Calculated properties

r2SCAN gives an O atom (neighbours Ga at 1.99 Å (which has 4 O), In at 2.10 Å (5 O), In at 2.19 Å (6 O), In at 2.23 Å (6 O); 2.78 Å from the defect) at an O vacancy (charge +1; the missing O was bonded to 2 Ga; nearest metals Ga at 1.9 Å, Ga at 2.4 Å, Zn at 2.7 Å, Ga at 2.9 Å and Zn at 3.0 Å) in a-In–Ga–Zn–O with cation ratio In:Ga:Zn = 1:4:1 (remark: a learned potential made the glass; this form is never the stable one in HSE06) a s-orbital spin population in the atom's PAW sphere of 0.010 electrons and a l = 1 projected spin population in the atom's PAW augmentation sphere of 0.050 electrons.
ωB97M-V/C-PCM//B3LYP-D4 gives aqueous-phase acidic hydrolysis of the silicon–nitrogen bond by H3O⁺ in silicon nitride modeled as the Si(OH)3-NH2 cluster (with 6 extra explicit water molecules and 1 M etchant, via an associative route) (remark: this method missed its lab check; ωB97M-V's Si-N barriers are far below those from measured etch rates) a Gibbs free energy of activation ΔG‡ at 25 °C for the greatest climb from the reactants or any previously reached minimum of 25.0 kJ/mol and a log10 of the per-bond transition state theory rate in s⁻¹ at 25 °C in 1 M etchant of 8.4.
DLPNO-CCSD(T)/CBS//B3LYP-D4 plus ωB97M-V/SMD solvation predicts that H3O⁺ attack on Si(OH)3-SiH3 (a molecular model of silicon) in water with hydrolysis of the Si–Si bond (with 3 extra explicit water molecules and 1 M etchant, via an associative route) (remark: this method missed its lab check; probably too high, as the hydronium must stay beside the bond) has a Gibbs free energy of activation ΔG‡ at 25 °C for the greatest climb from the reactants or any previously reached minimum of 154.0 kJ/mol and a log10 of the per-bond transition state theory rate in s⁻¹ at 25 °C in 1 M etchant of -14.2.
TASK on r2SCAN geometries predicts that β-Ga2O3 (C2/m) with H on 1.67% of the O sites (9.5×10²⁰ cm⁻³) (periodic array of neutral dopants, site beside 3 Ga (1 of them tetrahedral), at the undoped r2SCAN lattice, site symmetry m, no spin-orbit coupling) (remark: not checked against measurements; another form is close in energy, and other methods may prefer it) has a Fermi energy measured from the bottom of the conduction band in the dopant-free host with as many added electrons and a uniform neutralizing background of 0.976 eV.